{"formula": "In5Mg", "sg": "No. 123", "xc": "r2SCAN meta-GGA", "average QTAIM atomic volume of Mg [Å3]": 8.7, "average QTAIM atomic volume of In [Å3]": 28.5}
{"formula": "Ga2PdLa", "sg": "No. 166", "xc": "r2SCAN meta-GGA", "average QTAIM atomic volume of La [Å3]": 24.0, "average QTAIM atomic volume of Pd [Å3]": 22.7, "average QTAIM atomic volume of Ga [Å3]": 19.5}
{"formula": "ZrMnS3", "sg": "No. 11", "xc": "r2SCAN meta-GGA", "average QTAIM atomic volume of Mn [Å3]": 11.4, "average QTAIM atomic volume of Zr [Å3]": 12.5, "average QTAIM atomic volume of S [Å3]": 23.4}
{"formula": "InCeBaBr6", "sg": "No. 163", "xc": "r2SCAN+U", "average QTAIM atomic volume of Ba [Å3]": 29.2, "average QTAIM atomic volume of Ce [Å3]": 21.1, "average QTAIM atomic volume of In [Å3]": 34.0, "average QTAIM atomic volume of Br [Å3]": 45.3}
{"formula": "Na6Zn(SO4)4·2H2O", "sg": "No. 2", "xc": "r2SCAN meta-GGA", "average QTAIM atomic volume of Na [Å3]": 8.7, "average QTAIM atomic volume of Zn [Å3]": 8.7, "average QTAIM atomic volume of H [Å3]": 1.5, "average QTAIM atomic volume of S [Å3]": 3.5, "average QTAIM atomic volume of O [Å3]": 16.0}
{"formula": "C6H13Cl2NO", "sg": "P-1", "xc": "r2SCAN+rVV10", "average QTAIM atomic volume of C [Å3]": 7.9, "average QTAIM atomic volume of H [Å3]": 5.6, "average QTAIM atomic volume of O [Å3]": 14.1, "average QTAIM atomic volume of N [Å3]": 8.5, "average QTAIM atomic volume of Cl [Å3]": 33.0}
{"formula": "Ga4Ni5La2", "sg": "No. 69", "xc": "r2SCAN meta-GGA", "average QTAIM atomic volume of La [Å3]": 21.8, "average QTAIM atomic volume of Ni [Å3]": 15.6, "average QTAIM atomic volume of Ga [Å3]": 15.8}
{"formula": "PuI3Br", "sg": "No. 74", "xc": "r2SCAN+rVV10", "average QTAIM atomic volume of Pu [Å3]": 20.8, "average QTAIM atomic volume of I [Å3]": 49.6, "average QTAIM atomic volume of Br [Å3]": 39.3}
{"formula": "Ruddlesden-Popper CoSr2O4", "xc": "r2SCAN+U", "average QTAIM atomic volume of Sr [Å3]": 16.1, "average QTAIM atomic volume of Co [Å3]": 6.8, "average QTAIM atomic volume of O [Å3]": 13.2}
{"formula": "bridgmanite (MgSiO3)", "sg": "No. 62", "xc": "r2SCAN meta-GGA", "average QTAIM atomic volume of Mg [Å3]": 4.5, "average QTAIM atomic volume of Si [Å3]": 2.5, "average QTAIM atomic volume of O [Å3]": 11.2}
{"formula": "ScMnBa2Se5", "sg": "No. 36", "xc": "r2SCAN+rVV10", "average QTAIM atomic volume of Ba [Å3]": 26.3, "average QTAIM atomic volume of Mn [Å3]": 13.6, "average QTAIM atomic volume of Sc [Å3]": 11.2, "average QTAIM atomic volume of Se [Å3]": 34.5}
{"formula": "Ag2MgSnSe4", "sg": "I-4", "xc": "r2SCAN+rVV10", "average QTAIM atomic volume of Ag [Å3]": 23.8, "average QTAIM atomic volume of Mg [Å3]": 6.9, "average QTAIM atomic volume of Sn [Å3]": 21.4, "average QTAIM atomic volume of Se [Å3]": 34.9}